First-principles data

Sr on Zr's site next to a vacancy of O in monoclinic ZrO2 [P21/c] (in its lowest form at each charge) was studied in DFT-HSE06 (remark: not checked against measurements), where its formation enthalpy change ΔHf of the defect (q = -2, EF = E_VBM) at -1.5% hydrostatic volumetric strain equals 184 meV, its formation enthalpy change ΔHf of the defect (q = -2, EF = E_VBM) at +1.5% hydrostatic volumetric strain equals -175 meV, its strain-induced shift in formation energy under -2% in-plane biaxial strain on (001), q = -2, EF = E_VBM equals 590 meV, its strain-induced shift in formation energy under +2% in-plane biaxial strain on (001), q = -2, EF = E_VBM equals -501 meV, its ΔEf (q = -2, EF = E_VBM) at -1% strain under uniaxial stress along [100] equals 104 meV and its ΔEf (q = -2, EF = E_VBM) at +1% strain under uniaxial stress along [100] equals -114 meV.
Within DFT-HSE06, Hf on Al's site next to Sr on La's site in rhombohedral LaAlO3 [R-3c] (in its lowest form at each charge) (remark: rough, as the host's stress is far from linear; not checked against measurements) is found to have a formation energy change ΔE_form of the defect in charge state 0 for a -1.5% hydrostatic change in cell volume of 300 meV, a formation energy change ΔE_form of the defect in charge state 0 for a +1.5% hydrostatic change in cell volume of -287 meV, a change in defect formation energy at +2% biaxial strain in the (001) plane for charge state 0 of -578 meV, an E_form(ε = -1%) − E_form(ε = 0), uniaxial σ ∥ [100], q = 0, lowest-energy orientation of 62 meV and an E_form(ε = +1%) − E_form(ε = 0), uniaxial σ ∥ [100], q = 0, lowest-energy orientation of -74 meV.
Within DFT-HSE06, the Ta_Hf–H_i complex in polar orthorhombic hafnium oxide [Pca21] (lowest formation energy configuration for each q) (remark: the supercell may bias an open shell's anisotropy; not checked against measurements) is found to have a formation enthalpy change ΔHf of the defect (q = -1, EF = E_VBM) at -1.5% hydrostatic volumetric strain of 43 meV, a formation enthalpy change ΔHf of the defect (q = -1, EF = E_VBM) at +1.5% hydrostatic volumetric strain of -47 meV, a strain-induced shift in formation energy under -2% in-plane biaxial strain on (001), q = -1, EF = E_VBM of -179 meV, a strain-induced shift in formation energy under +2% in-plane biaxial strain on (001), q = -1, EF = E_VBM of 51 meV, a ΔEf (q = -1, EF = E_VBM) at -1% strain under uniaxial stress along [100] of -45 meV and a ΔEf (q = -1, EF = E_VBM) at +1% strain under uniaxial stress along [100] of 34 meV.
The Bi_Si–V_Si complex in Si (silicon) (lowest formation energy configuration for each q) was studied in DFT-HSE06 (remark: the spin is unsure), where its formation enthalpy change ΔHf of the defect (q = +1, EF = E_VBM) at -1.5% hydrostatic volumetric strain equals 12 meV, its formation enthalpy change ΔHf of the defect (q = +1, EF = E_VBM) at +1.5% hydrostatic volumetric strain equals -33 meV, its strain-induced change in formation energy of the defect in charge state +1 with the Fermi level at the valence band maximum, most favourable orientation, (001) biaxial strain of +2% equals 34 meV, its formation enthalpy change of the defect in charge state +1 with uniaxial loading along [110] to -1% strain, preferred orientation, Fermi energy at the valence-band edge equals 0 meV and its formation enthalpy change of the defect in charge state +1 with uniaxial loading along [110] to +1% strain, preferred orientation, Fermi energy at the valence-band edge equals -28 meV.
Within DFT-HSE06, the Y_Hf–Y_Hf complex in HfSiO4 (hafnium silicate) [I41/amd] (lowest formation energy configuration for each q) (remark: the supercell may bias an open shell's anisotropy; not checked against measurements) is found to have a formation enthalpy change ΔHf of the defect (q = -1, EF = E_VBM) at -1.5% hydrostatic volumetric strain of 402 meV, a formation enthalpy change ΔHf of the defect (q = -1, EF = E_VBM) at +1.5% hydrostatic volumetric strain of -400 meV, a strain-induced shift in formation energy under -2% in-plane biaxial strain on (001), q = -1, EF = E_VBM of 740 meV, a strain-induced shift in formation energy under +2% in-plane biaxial strain on (001), q = -1, EF = E_VBM of -707 meV, a formation enthalpy change of the defect in charge state -1 with uniaxial loading along [100] to -1% strain, preferred orientation, Fermi energy at the valence-band edge of 160 meV and a formation enthalpy change of the defect in charge state -1 with uniaxial loading along [100] to +1% strain, preferred orientation, Fermi energy at the valence-band edge of -191 meV.
The S_C–H_i complex in 4H-silicon carbide [P63mc] (lowest formation energy configuration for each q) was studied in DFT-HSE06 (remark: not checked against measurements), where its formation enthalpy change ΔHf of the defect (q = +1, EF = E_VBM) at -1.5% hydrostatic volumetric strain equals 268 meV, its formation enthalpy change ΔHf of the defect (q = +1, EF = E_VBM) at +1.5% hydrostatic volumetric strain equals -261 meV, its strain-induced shift in formation energy under -2% in-plane biaxial strain on (001), q = +1, EF = E_VBM equals 702 meV, its strain-induced shift in formation energy under +2% in-plane biaxial strain on (001), q = +1, EF = E_VBM equals -524 meV, its formation enthalpy change of the defect in charge state +1 with uniaxial loading along [100] to -1% strain, preferred orientation, Fermi energy at the valence-band edge equals 186 meV and its formation enthalpy change of the defect in charge state +1 with uniaxial loading along [100] to +1% strain, preferred orientation, Fermi energy at the valence-band edge equals -88 meV.
Within DFT-HSE06, the point defect Os_Zn in ZnO (zinc oxide) (lowest formation energy configuration for each q) (remark: the spin is unsure; not checked against measurements) is found to have a formation enthalpy change ΔHf of the defect (q = +1, EF = E_VBM) at -1.5% hydrostatic volumetric strain of 121 meV, a strain-induced shift in formation energy under -2% in-plane biaxial strain on (001), q = +1, EF = E_VBM of 357 meV, a strain-induced shift in formation energy under +2% in-plane biaxial strain on (001), q = +1, EF = E_VBM of -354 meV, a formation enthalpy change of the defect in charge state +1 with uniaxial loading along [100] to -1% strain, preferred orientation, Fermi energy at the valence-band edge of 45 meV and a formation enthalpy change of the defect in charge state +1 with uniaxial loading along [100] to +1% strain, preferred orientation, Fermi energy at the valence-band edge of -76 meV.
Within DFT-HSE06, the Sc_Al–H_i complex in AlN (aluminum nitride) (lowest formation energy configuration for each q) (remark: not checked against measurements) is found to have a formation enthalpy change ΔHf of the defect (q = +1, EF = E_VBM) at -1.5% hydrostatic volumetric strain of 176 meV, a formation enthalpy change ΔHf of the defect (q = +1, EF = E_VBM) at +1.5% hydrostatic volumetric strain of -172 meV, a strain-induced shift in formation energy under -2% in-plane biaxial strain on (001), q = +1, EF = E_VBM of 231 meV, a strain-induced shift in formation energy under +2% in-plane biaxial strain on (001), q = +1, EF = E_VBM of -241 meV, a formation enthalpy change of the defect in charge state +1 with uniaxial loading along [100] to -1% strain, preferred orientation, Fermi energy at the valence-band edge of 32 meV and a formation enthalpy change of the defect in charge state +1 with uniaxial loading along [100] to +1% strain, preferred orientation, Fermi energy at the valence-band edge of -50 meV.
Within DFT-PBEsol, the point defect S_Al in Al (aluminum) (remark: this method missed its lab check) is found to have a change in defect formation energy at -1.5% volumetric strain under hydrostatic deformation of 31 meV, a change in defect formation energy at +1.5% volumetric strain under hydrostatic deformation of -36 meV, a change in defect formation energy at -2% biaxial strain in the (111) plane, most favorable orientation of 31 meV, a change in defect formation energy at +2% biaxial strain in the (111) plane, most favorable orientation of -103 meV, a change in defect formation energy at -1% strain under uniaxial stress along [100], most favorable orientation of 6 meV and a change in defect formation energy at +1% strain under uniaxial stress along [100], most favorable orientation of -6 meV.
The N_P–V_P complex in InP (indium phosphide) (lowest formation energy configuration for each q) was studied in DFT-HSE06, where its formation enthalpy change ΔHf of the defect (q = -1, EF = E_VBM) at -1.5% hydrostatic volumetric strain equals -325 meV, its formation enthalpy change ΔHf of the defect (q = -1, EF = E_VBM) at +1.5% hydrostatic volumetric strain equals 298 meV, its strain-induced change in formation energy of the defect in charge state -1 with the Fermi level at the valence band maximum, most favourable orientation, (001) biaxial strain of -2% equals -832 meV, its strain-induced change in formation energy of the defect in charge state -1 with the Fermi level at the valence band maximum, most favourable orientation, (001) biaxial strain of +2% equals 64 meV, its formation enthalpy change of the defect in charge state -1 with uniaxial loading along [110] to -1% strain, preferred orientation, Fermi energy at the valence-band edge equals -231 meV and its formation enthalpy change of the defect in charge state -1 with uniaxial loading along [110] to +1% strain, preferred orientation, Fermi energy at the valence-band edge equals 8 meV.
The F_N–Sc_Ga complex in GaN (gallium nitride) (lowest formation energy configuration for each q) was studied in DFT-HSE06 (remark: not checked against measurements), where its formation enthalpy change ΔHf of the defect (q = +2, EF = E_VBM) at -1.5% hydrostatic volumetric strain equals 205 meV, its formation enthalpy change ΔHf of the defect (q = +2, EF = E_VBM) at +1.5% hydrostatic volumetric strain equals -204 meV, its strain-induced shift in formation energy under -2% in-plane biaxial strain on (001), q = +2, EF = E_VBM equals 599 meV, its strain-induced shift in formation energy under +2% in-plane biaxial strain on (001), q = +2, EF = E_VBM equals -355 meV, its formation enthalpy change of the defect in charge state +2 with uniaxial loading along [100] to -1% strain, preferred orientation, Fermi energy at the valence-band edge equals 171 meV and its formation enthalpy change of the defect in charge state +2 with uniaxial loading along [100] to +1% strain, preferred orientation, Fermi energy at the valence-band edge equals -37 meV.
The Hf_Al–La_Al complex in corundum (alumina) (lowest formation energy configuration for each q) was studied in DFT-HSE06 (remark: the supercell may bias an open shell's anisotropy; not checked against measurements), where its formation enthalpy change ΔHf of the defect (q = -1, EF = E_VBM) at -1.5% hydrostatic volumetric strain equals 817 meV, its formation enthalpy change ΔHf of the defect (q = -1, EF = E_VBM) at +1.5% hydrostatic volumetric strain equals -798 meV, its strain-induced shift in formation energy under -2% in-plane biaxial strain on (001), q = -1, EF = E_VBM equals 1852 meV, its strain-induced shift in formation energy under +2% in-plane biaxial strain on (001), q = -1, EF = E_VBM equals -1988 meV, its formation enthalpy change of the defect in charge state -1 with uniaxial loading along [100] to -1% strain, preferred orientation, Fermi energy at the valence-band edge equals 292 meV and its formation enthalpy change of the defect in charge state -1 with uniaxial loading along [100] to +1% strain, preferred orientation, Fermi energy at the valence-band edge equals -404 meV.
The N_O–Zn_In complex in bixbyite indium oxide (lowest formation energy configuration for each q) was studied in DFT-HSE06 (remark: the supercell may bias an open shell's anisotropy; not checked against measurements), where its formation enthalpy change ΔHf of the defect (q = +3, EF = E_VBM) at -1.5% hydrostatic volumetric strain equals 174 meV, its formation enthalpy change ΔHf of the defect (q = +3, EF = E_VBM) at +1.5% hydrostatic volumetric strain equals -184 meV, its strain-induced change in formation energy of the defect in charge state +3 with the Fermi level at the valence band maximum, most favourable orientation, (001) biaxial strain of -2% equals 152 meV, its strain-induced change in formation energy of the defect in charge state +3 with the Fermi level at the valence band maximum, most favourable orientation, (001) biaxial strain of +2% equals -285 meV, its formation enthalpy change of the defect in charge state +3 with uniaxial loading along [110] to -1% strain, preferred orientation, Fermi energy at the valence-band edge equals 1 meV and its formation enthalpy change of the defect in charge state +3 with uniaxial loading along [110] to +1% strain, preferred orientation, Fermi energy at the valence-band edge equals -76 meV.
The Ga_Ge–P_Ge complex in Ge (germanium) (lowest formation energy configuration for each q) was studied in DFT-HSE06, where its formation energy change ΔE_form of the defect in charge state 0 for a -1.5% hydrostatic change in cell volume equals -30 meV, its formation energy change ΔE_form of the defect in charge state 0 for a +1.5% hydrostatic change in cell volume equals 28 meV, its ΔEf at -2% biaxial strain in the (001) plane, lowest-energy defect orientation, q = 0 equals -57 meV, its ΔEf at +2% biaxial strain in the (001) plane, lowest-energy defect orientation, q = 0 equals 45 meV, its E_form(ε = -1%) − E_form(ε = 0), uniaxial σ ∥ [110], q = 0, lowest-energy orientation equals -13 meV and its E_form(ε = +1%) − E_form(ε = 0), uniaxial σ ∥ [110], q = 0, lowest-energy orientation equals 12 meV.
Within DFT-HSE06, S on O's site next to Zr on Si's site in alpha-quartz SiO2 [P3221] (in its lowest form at each charge) (remark: depends on the cell's size; not checked against measurements) is found to have a formation enthalpy change ΔHf of the defect (q = +2, EF = E_VBM) at -1.5% hydrostatic volumetric strain of 42 meV, a formation enthalpy change ΔHf of the defect (q = +2, EF = E_VBM) at +1.5% hydrostatic volumetric strain of -22 meV, a strain-induced shift in formation energy under -2% in-plane biaxial strain on (001), q = +2, EF = E_VBM of 205 meV, a strain-induced shift in formation energy under +2% in-plane biaxial strain on (001), q = +2, EF = E_VBM of -112 meV, a formation enthalpy change of the defect in charge state +2 with uniaxial loading along [100] to -1% strain, preferred orientation, Fermi energy at the valence-band edge of -31 meV and a formation enthalpy change of the defect in charge state +2 with uniaxial loading along [100] to +1% strain, preferred orientation, Fermi energy at the valence-band edge of -136 meV.
Within DFT-HSE06, the Zr_Ga–O_i complex in beta-gallium oxide (lowest formation energy configuration for each q) (remark: the pair may not be bound; the supercell may bias an open shell's anisotropy; not checked against measurements) is found to have a formation enthalpy change ΔHf of the defect (q = +2, EF = E_VBM) at -1.5% hydrostatic volumetric strain of 276 meV, a formation enthalpy change ΔHf of the defect (q = +2, EF = E_VBM) at +1.5% hydrostatic volumetric strain of -268 meV, a strain-induced shift in formation energy under -2% in-plane biaxial strain on (001), q = +2, EF = E_VBM of 539 meV, a strain-induced shift in formation energy under +2% in-plane biaxial strain on (001), q = +2, EF = E_VBM of -305 meV, a ΔEf (q = +2, EF = E_VBM) at -1% strain under uniaxial stress along [100] of 21 meV and a ΔEf (q = +2, EF = E_VBM) at +1% strain under uniaxial stress along [100] of -15 meV.
The La_Zr–V_O complex in zircon-type ZrSiO4 (lowest formation energy configuration for each q) was studied in DFT-HSE06 (remark: the supercell may bias an open shell's anisotropy; not checked against measurements), where its formation enthalpy change ΔHf of the defect (q = -2, EF = E_VBM) at -1.5% hydrostatic volumetric strain equals 310 meV, its formation enthalpy change ΔHf of the defect (q = -2, EF = E_VBM) at +1.5% hydrostatic volumetric strain equals -321 meV, its strain-induced shift in formation energy under -2% in-plane biaxial strain on (001), q = -2, EF = E_VBM equals 374 meV, its strain-induced shift in formation energy under +2% in-plane biaxial strain on (001), q = -2, EF = E_VBM equals -402 meV, its formation enthalpy change of the defect in charge state -2 with uniaxial loading along [100] to -1% strain, preferred orientation, Fermi energy at the valence-band edge equals 48 meV and its formation enthalpy change of the defect in charge state -2 with uniaxial loading along [100] to +1% strain, preferred orientation, Fermi energy at the valence-band edge equals -134 meV.
The Si_Y–Zr_Y complex in cubic yttrium oxide [Ia-3] (lowest formation energy configuration for each q) was studied in DFT-HSE06 (remark: the supercell may bias an open shell's anisotropy; not checked against measurements), where its formation enthalpy change ΔHf of the defect (q = -1, EF = E_VBM) at -1.5% hydrostatic volumetric strain equals -8 meV, its formation enthalpy change ΔHf of the defect (q = -1, EF = E_VBM) at +1.5% hydrostatic volumetric strain equals -2 meV, its strain-induced change in formation energy of the defect in charge state -1 with the Fermi level at the valence band maximum, most favourable orientation, (001) biaxial strain of -2% equals -213 meV, its strain-induced change in formation energy of the defect in charge state -1 with the Fermi level at the valence band maximum, most favourable orientation, (001) biaxial strain of +2% equals -217 meV, its formation enthalpy change of the defect in charge state -1 with uniaxial loading along [110] to -1% strain, preferred orientation, Fermi energy at the valence-band edge equals -104 meV and its formation enthalpy change of the defect in charge state -1 with uniaxial loading along [110] to +1% strain, preferred orientation, Fermi energy at the valence-band edge equals -54 meV.
N on As's site next to Si on Ga's site in zinc-blende GaAs [F-43m] (in its lowest form at each charge) was studied in DFT-HSE06, where its formation enthalpy change ΔHf of the defect (q = -1, EF = E_VBM) at -1.5% hydrostatic volumetric strain equals -180 meV, its formation enthalpy change ΔHf of the defect (q = -1, EF = E_VBM) at +1.5% hydrostatic volumetric strain equals 166 meV, its strain-induced change in formation energy of the defect in charge state -1 with the Fermi level at the valence band maximum, most favourable orientation, (001) biaxial strain of -2% equals -490 meV, its formation enthalpy change of the defect in charge state -1 with uniaxial loading along [110] to -1% strain, preferred orientation, Fermi energy at the valence-band edge equals -192 meV and its formation enthalpy change of the defect in charge state -1 with uniaxial loading along [110] to +1% strain, preferred orientation, Fermi energy at the valence-band edge equals -63 meV.
Within DFT-HSE06, N on P's site next to Si on Ga's site in zinc-blende GaP [F-43m] (in its lowest form at each charge) (remark: the pair may not be bound; not checked against measurements) is found to have a formation enthalpy change ΔHf of the defect (q = +1, EF = E_VBM) at -1.5% hydrostatic volumetric strain of -218 meV, a formation enthalpy change ΔHf of the defect (q = +1, EF = E_VBM) at +1.5% hydrostatic volumetric strain of 210 meV, a strain-induced change in formation energy of the defect in charge state +1 with the Fermi level at the valence band maximum, most favourable orientation, (001) biaxial strain of -2% of -261 meV, a strain-induced change in formation energy of the defect in charge state +1 with the Fermi level at the valence band maximum, most favourable orientation, (001) biaxial strain of +2% of 447 meV, a formation enthalpy change of the defect in charge state +1 with uniaxial loading along [110] to -1% strain, preferred orientation, Fermi energy at the valence-band edge of -27 meV and a formation enthalpy change of the defect in charge state +1 with uniaxial loading along [110] to +1% strain, preferred orientation, Fermi energy at the valence-band edge of 105 meV.
Within DFT-HSE06, La on Zr's site next to Ta on Hf's site in HfZrO4 [Pc] (an ordered alloy, in its lowest form at each charge) (remark: the supercell may bias an open shell's anisotropy; not checked against measurements) is found to have a formation enthalpy change ΔHf of the defect (q = -1, EF = E_VBM) at -1.5% hydrostatic volumetric strain of 250 meV, a formation enthalpy change ΔHf of the defect (q = -1, EF = E_VBM) at +1.5% hydrostatic volumetric strain of -236 meV, a strain-induced shift in formation energy under -2% in-plane biaxial strain on (001), q = -1, EF = E_VBM of 423 meV, a strain-induced shift in formation energy under +2% in-plane biaxial strain on (001), q = -1, EF = E_VBM of -392 meV, a ΔEf (q = -1, EF = E_VBM) at -1% strain under uniaxial stress along [100] of 26 meV and a ΔEf (q = -1, EF = E_VBM) at +1% strain under uniaxial stress along [100] of -26 meV.
Within DFT-HSE06, the B_Si–O_N complex in Si2N2O (disilicon dinitride oxide) [Cmc21] (lowest formation energy configuration for each q) (remark: the pair may not be bound; not checked against measurements) is found to have a formation enthalpy change ΔHf of the defect (q = -2, EF = E_VBM) at -1.5% hydrostatic volumetric strain of 25 meV, a formation enthalpy change ΔHf of the defect (q = -2, EF = E_VBM) at +1.5% hydrostatic volumetric strain of -16 meV, a strain-induced shift in formation energy under +2% in-plane biaxial strain on (001), q = -2, EF = E_VBM of -313 meV, a ΔEf (q = -2, EF = E_VBM) at -1% strain under uniaxial stress along [100] of 31 meV and a ΔEf (q = -2, EF = E_VBM) at +1% strain under uniaxial stress along [100] of -61 meV.
Within DFT-HSE06, Ni on Zn's site in zinc-blende ZnS [F-43m] (in its lowest form at each charge) (remark: not checked against measurements) is found to have a formation energy change ΔE_form of the defect in charge state 0 for a -1.5% hydrostatic change in cell volume of -13 meV, a formation energy change ΔE_form of the defect in charge state 0 for a +1.5% hydrostatic change in cell volume of 12 meV, a ΔEf at -2% biaxial strain in the (001) plane, lowest-energy defect orientation, q = 0 of -28 meV, a ΔEf at +2% biaxial strain in the (001) plane, lowest-energy defect orientation, q = 0 of -10 meV, an E_form(ε = -1%) − E_form(ε = 0), uniaxial σ ∥ [110], q = 0, lowest-energy orientation of -12 meV and an E_form(ε = +1%) − E_form(ε = 0), uniaxial σ ∥ [110], q = 0, lowest-energy orientation of -13 meV.